Within r2SCAN, Cs2Au2Tl (space group C2/c) is found to have an average Bader charge of Cs of 0.70 e, an average Bader charge of Au of -0.72 e and an average Bader charge of Tl of 0.04 e.

SrAgIn6 (space group P4/mmm) was studied in r2SCAN, where its average Bader charge of Sr equals 1.41 e, its average Bader charge of Ag equals -0.55 e and its average Bader charge of In equals -0.14 e.

Within r2SCAN+rVV10, In2PaI4Cl2 (space group C2/m) is found to have a splitting between the top valence band and the next same-spin band of 1.38 eV and a magnitude of the VBM offset between spin channels of 1.41 eV.

Zr3NiRhPtAl3 (space group P-6) was studied in r2SCAN, where its σ_abs/V for a small spherical nanoparticle in water at λ = 400–700 nm equals 13 μm²/μm³ and its σ_abs/V for a small spherical nanoparticle in water at λ = 700–1350 nm equals 3.9 μm²/μm³.